DFT results

At the TPSS level, a neutral Al monovacancy (next to 3 As and 1 Sb) in monoclinic Al6PAs4Sb [Pm, no. 6] (periodic cell with 24 atoms) (remark: doubtful) shows a total spin moment ms of the cell of 0.012 μB and a maximum spin magnetic moment on a single atom of 0.003 μB.

According to rMS-RPBEl, Ba substituting for Rb in Cs3RbK2Bi2 [P3m1] (1 in 4) (remark: doubtful: it includes the strain energy of another functional's geometry) has a substitution energy of -0.2 eV.